DFT results

r2SCAN gives V2Mn4AlSi [P4/mmm] an elastic shear modulus of 81 GPa and a Young's modulus of 198 GPa.